First-principles data

Within HSE06 on r²SCAN geometries, an O atom (bonded to 4 In at 2.16 to 2.22 Å) in a-InZnO (In:Zn = 1:1) (melt-quench model no. 1, without defects) (remark: such values missed their lab check; a learned potential made the glass) is found to have a ¹⁷O quadrupole coupling constant (C_Q) of -0.92 MHz. Within r²SCAN with a full core hole, an O atom (neighbours Ga at 1.88 Å (which has 5 O), In at 2.07 Å (6 O), In at 2.20 Å (6 O)) in amorphous In-Ga-Zn oxide (In:Ga:Zn = 2:1:1) (defect-free, quenched sample 1, 1 eV broadening, energy scale calibrated to ZnO's measured peak) (remark: such values missed their lab check; a learned potential made the glass) is found to have a photon energy at which the O K-edge absorption cross section first reaches 0.25 Mb of 531.41 eV, an O K-edge absorption centroid position in the 528–548 eV window of 538.51 eV, an oxygen K-edge absorption peak energy (1st of 4 peaks) of 533.6 eV, an O K-edge photoabsorption peak location (no. 2 of 4) of 536.2 eV, a position of the 3rd of 4 oxygen K-edge X-ray absorption peaks of 541.2 eV and a photon energy of the 4th of 4 absorption maxima at the oxygen K edge of 542.9 eV. Within HSE06, an N vacancy near the interface, SiO2 on Si3N4 (3.1 Å into a-Si3N4 from interface 1, 3 Si neighbors (EF = E_VBM of a-Si3N4, μ set by N2 molecules)) (remark: one site in one model; a nearby site is lower; a lower state of another sort isn't counted; not checked against measurements) is found to have an E^f (q = -2) of 10.55 eV. Within r²SCAN+rVV10, a Pbcn SnO2 (110) slab model (α-PbO2 prototype, 6 cation layers, no substrate) (clean slab, indexed to a 4.7 × 5.7 × 5.2 Å bulk cell) (remark: not checked against measurements) is found to have a distance between cation planes 1 and 2, counting inward from the surface (average of top and bottom faces) of 3.627 Å, a distance between cation planes 2 and 3, counting inward from the surface (average of top and bottom faces) of 3.635 Å and a distance between cation planes 3 and 4, counting inward from the surface (average of top and bottom faces) of 3.643 Å. Within r²SCAN on r²SCAN+rVV10 geometries, a free-standing (101) film of 8 cation layers cut from tetragonal (P42/nmc) Hf0.5Zr0.5O2 (indexed on a 3.6 × 3.6 × 5.2 Å cell, Hf and Zr in alternate planes, with 4 × (O replaced by 2 F) on each face per 45 Å² cell) (remark: not checked against measurements) is found to have an E_rel of the parent crystal (reference: bulk monoclinic P21/c) of 114.1 meV per cation. α-PbO2-type TiO2 with 2 Ga and 1 W both substituting for Ti per 8 formula units (space group P1, fully optimized lattice, most stable atomic arrangement found) was studied in r²SCAN+rVV10 (remark: not checked against measurements; the α-PbO2-type cell's phonons weren't tested), where its smallest lattice constant equals 4.537 Å, its intermediate unit-cell dimension equals 4.896 Å, its length of the longest unit-cell vector equals 5.518 Å, its V_cell/Z equals 30.64 Å3 and its maximum atomic offset with respect to the ideal structure equals 0.15 Å. an isolated pair of neutral I and Hg atoms (lowest electronic state found, relative to the separate atoms) was studied in scalar-relativistic LDA (remark: not checked against measurements), where its interaction energy at a separation of 2.6 Å equals -1.094 eV. Within RPBE + transition-state theory with a kT/h prefactor, an O_3≡Si• defect near the interface of SiO2 on the polar faces of 4H-SiC (4.6 Å into the amorphous SiO2 from interface 1, the Si face, (0001), of 4H-SiC against SiO2, total charge 0, reaction: Si• + NH3 → Si-NH2 + H) (remark: one path at one site in one model; the bonds that change differ from those named; not checked against measurements) is found to have a base-10 logarithm of the reverse rate constant (s⁻¹) including zero-point energy at 125 °C of 8.4 and a base-10 logarithm of the reverse rate constant (s⁻¹) including zero-point energy at 400 °C of 10.5. Within optB88-vdW//rev-vdW-DF2, the surface dissociation step RhCl₃* + * → RhCl₂* + Cl* on Al/Rh-terminated RhAl(110) (remark: the same calculation in rev-vdW-DF2 missed its lab check; it probably has a faster way to split) is found to have an activation energy (Ea) relative to the adsorbed reactant state of 0.06 eV and a transition-state energy referenced to the vapor-phase reactant of -4.54 eV. Within HSE06 on r²SCAN geometries, an O atom (bonded to 3 In and 1 Zn at 1.96 to 2.36 Å) in amorphous phase of In-Ga-Zn-O with 2:1:2 cation stoichiometry (melt-quench model no. 1, without defects) (remark: such values missed their lab check; a learned potential made the glass) is found to have a ¹⁷O quadrupole coupling constant (C_Q) of 3.34 MHz. Within PBE0-D3(BJ)//ωB97X-D3(BJ), dissociative ionization of gas-phase InClBr by electron impact to give InBr⁺ + Cl + 2e⁻ (remark: not checked against measurements) is found to have a minimum energy thermochemically required for the reaction at 0 K of 11.13 eV. the first intermediate in the aqueous cleavage of the Si-O bond of SiF3-OSiF3 (a cluster model of SiO2) by acid hydrolysis with H3O⁺ (3 further explicit waters, etchant at 1 mol/L, associative path; at this point: adduct) was studied in ωB97M-V/SMD//B3LYP-D4, where its Wiberg bond index (WBI) for the Si-O bond to the departing group equals 0.64, its IAO-derived charge of the silicon center equals 2.07 e and its IAO atomic charge on the departing O atom equals -1.02 e. AlHCl2* → AlHCl* + Cl* on Ir(111) was studied in optB88-vdW//rev-vdW-DF2 (remark: the same calculation in rev-vdW-DF2 missed its lab check), where its transition-state energy referenced to the vapor-phase reactant equals -2.63 eV. Within r²SCAN ΔSCF on r²SCAN+rVV10 geometries, a C atom (in C13H17HfO4; bonded to O and 3 C) of the adsorbed product of the step O-Hf(MeCp)2(OMe)* + O3 → O-Hf(MeCp)(OMe)(MeCpO3)* (earlier: Hf(MeCp)2Me(OMe) binds at O-H and loses Me as CH4) on (101) face of alpha-cristobalite SiO2 carrying 4.9 hydroxyls per square nanometre as single silanols (surface concentration Γ = 0.61 nm⁻²) (remark: not checked against measurements; the product may have lower forms) is found to have a core-level C 1s binding-energy shift (relative to C bonded to 3 C and Hf in gaseous Hf(MeCp)2Me(OMe)) of 2.13 eV, an initial-state part of the C 1s shift (relative to C bonded to 3 C and Hf in gaseous Hf(MeCp)2Me(OMe)) of 2.35 eV and a final-state (screening) part of the C 1s shift (relative to C bonded to 3 C and Hf in gaseous Hf(MeCp)2Me(OMe)) of -0.22 eV. Within r²SCAN+rVV10, the reaction Si-H + NH3 → Si-NH2 + H2 of one molecule with one Si-H bond in hydrogenated amorphous silicon nitride (SiN:H) with 20% H (modelled as Si44N62H26) (at one 1.49 Å bond picked for a low product, with the attacked Si bonded to 1 H and 3 N, and the leaving H to 1 Si) (remark: barely checked against measurements; the glass is a bond-switching model; probably about 0.2 eV too low, to judge by coupled cluster on molecules) is found to have an energy of the activated complex relative to the free gas and the bare glass of 1.97 eV and an activation energy Ea from the lowest-energy pre-reaction state at the bond of 2.66 eV. Within r²SCAN+rVV10, Lu-doped wurtzite GaN with Lu on 8.33% of cation sites ((0001) film, εxx = εyy = +3%, single SQS cell (Ga44Lu4N48)) (remark: not checked against measurements) is found to have a square of the thickness-mode electromechanical coupling factor kt of 7.3 %. a free pair of neutral phosphorus and hafnium atoms (sign convention: + for a positive Hf end, state: lowest found) was studied in scalar-relativistic r²SCAN, where its dipole moment at a separation of 2 Å equals 4.46 D. An In atom (bonded to 5 O; 2.57 Å from the defect) at interstitial H (charge -1; as H on metal; nearest metals In at 1.7 Å, Ga at 2.4 Å, In at 2.6 Å, In at 3.1 Å and In at 3.2 Å) in amorphous InGaZnO4 was studied in r²SCAN (remark: such values missed their lab check, which had only other elements; a learned potential made the glass; usually not the lowest form at this charge), where its quadrupole coupling constant C_Q of ¹¹⁵In equals -211 MHz and its electric-field-gradient (EFG) asymmetry η equals 0.73. missing oxygen atom in amorphous In-Zn oxide with an In-to-Zn atomic ratio of 1:5 (avg. over O positions bonded to 4 Zn) was studied in r²SCAN (remark: a learned potential made the glass; not checked against measurements), where its E − ⟨E⟩ over O sites at q = +2 equals -0.04 eV. Within transition-state theory on rev-vdW-DF2//r²SCAN+rVV10, the reaction O-[C4H12NSi]* + MoCl5 → O-MoCl4* + [C4H12NSi]Cl at a full inhibitor layer of bis(dimethylamino)dimethylsilane (bound by SiMe2(NMe2)2 + H* → SiC4H12N* + C2H7N; 1.8 per nm²), less one molecule per cell, on amorphous Al2O3 surface with an OH density of 7.2 nm⁻² (cell footprint 1.11 nm², gas pressure set to 10 Pa) (remark: not checked against measurements; an unconfirmed saddle; one patch of a glass that a learned potential made; other bonds change too; the slab has a lower form; with estimated vibrations) is found to have a log10(k/s⁻¹) from the adsorbed state at 400 °C of 7.0. Within optB86b-vdW on r²SCAN geometries, Ru diffusion by exchange with a vacancy in hexagonal WC in P-6m2 (occupying the W lattice site, associated with a missing W atom) (remark: not checked against measurements) is found to have a binding energy of the solute–vacancy pair (positive values mean binding) of 0.38 eV. tBuNH2 adsorbed on bare Mo(110) (adsorbed without dissociation, 0.89/nm²) was studied in rev-vdW-DF2 (remark: the same calculation in r2SCAN+rVV10 missed its lab check), where its energy of adsorption, negative when adsorption is favorable equals -1.34 eV. m-ZrO2 (space group P21/c) with substitutional La at 3.12% and Y at 3.12% of cation sites plus charge-compensating vacancies at 1.56% of O sites (fully relaxed Zr30LaYO63 supercell, one special quasi-random structure) was studied in r²SCAN+rVV10 (remark: not checked against measurements), where its energy referenced to the polar Pca21 structure equals -16.8 meV per formula unit. Ta–O bond cleavage in TaO(OH)2-OTaO(OH)2 (a cluster model of Ta2O5) by H2O2 in aqueous solution with the reagent's O–O bond left intact (with 3 more explicit water molecules and 1 mol dm⁻³ etchant, entering group attaches to the metal first, not the most favourable route found) was studied in ωB97M-V/C-PCM//B3LYP-D4 (remark: this method missed its lab check; the metal has fewer neighbors than in many solids, so may react far more easily than its film; the metal may hold too few waters; ωB97M-V's barriers on metals are below measured ones; forms with a further bridge, which can be much lower, were left out), where its overall free-energy barrier ΔG‡ (25 °C, largest climb from the reactants or any earlier minimum) equals 80.4 kJ mol⁻¹. Within harmonic transition-state theory on optB88-vdW//rev-vdW-DF2, SiH3I* → SiH3* + I* on Cu(111) (remark: the same calculation in rev-vdW-DF2 missed its lab check on barriers) is found to have a lg(k_fwd/s⁻¹) at 200 °C of 12.2, a lg(k_fwd/s⁻¹) at 300 °C of 12.3, a lg(k_fwd/s⁻¹) at 400 °C of 12.3, a log₁₀(k_−1/s⁻¹), reverse step, per site with θ = 1 for each reacting adsorbate, T = 300 °C of 2.9 and a log10 of the reactive sticking coefficient at 300 °C of -0.1. Within DD-PBE0 on r²SCAN geometries, an extra Mg atom in silicon-rich hydrogenated amorphous silicon nitride (SiN:H) with 13% H (Fermi level at mid-gap) (remark: not checked against measurements; the glass is a bond-switching model; no lower charge was tried) is found to have an equilibrium charge state of 0.00 e. Within r²SCAN with semicore states, an O atom (bonded to 2 Ga and 1 Zn at 1.85 to 2.01 Å) in amorphous phase of In-Ga-Zn-O with 1:3:2 cation stoichiometry (melt-quench model no. 2, without defects) (remark: such values missed their lab check; a learned potential made the glass) is found to have a ¹⁷O quadrupole coupling constant (C_Q) of 4.32 MHz. formation of cyclo[C(CHC)CCCHCH]* and H* from cyclo[C(CHCH)CCCHCH]* on the Ru(10-15) facet was studied in harmonic transition-state theory on optB88-vdW//rev-vdW-DF2 (remark: the same calculation in rev-vdW-DF2 missed its lab check on barriers), where its lg(k_fwd/s⁻¹) at 200 °C equals 8.2, its lg(k_fwd/s⁻¹) at 300 °C equals 9.1, its lg(k_fwd/s⁻¹) at 400 °C equals 9.7 and its log₁₀(k_−1/s⁻¹), reverse step, per site with θ = 1 for each reacting adsorbate, T = 300 °C equals 5.8. Within B2GP-PLYP-D3(BJ)//ωB97X-D3(BJ), dissociative ionization of gas-phase RhF(CO)2 by electron impact to give Rh(CO)2⁺ + F + 2e⁻ (remark: not checked against measurements; a ground state's spin is unsure) is found to have a minimum energy thermochemically required for the reaction at 0 K of 12.32 eV. Sn incorporated on the Ga sublattice in wurtzite GaN in P63mc (chemical potentials referenced to the elemental phases) was studied in r²SCAN with HSE06 band edges (remark: not checked against measurements), where its defect formation energy E^f for a mid-gap Fermi level equals 1.53 eV and its most stable charge state with the Fermi level at midgap equals 1 e. the gas-phase reaction GaH2Me → GaHMe + H was studied in a collision-limit estimate on ωB97M(2)//PBE0-D3(BJ) (remark: not checked against measurements), where its log10 of the upper-bound first-order rate constant (s⁻¹) in the high-pressure limit at 200 °C equals -20.2, its log10 of the upper-bound first-order rate constant (s⁻¹) in the high-pressure limit at 300 °C equals -13.6 and its log10 of the upper-bound first-order rate constant (s⁻¹) in the high-pressure limit at 400 °C equals -9.0. Within rev-vdW-DF2, AlH(CH3)Cl* → AlHCl* + CH3* on Al-terminated Al3Ti(110) (remark: this method puts whole depositions too far uphill) is found to have a reaction energy E_rxn, non-interacting separate adsorbates of 0.46 eV.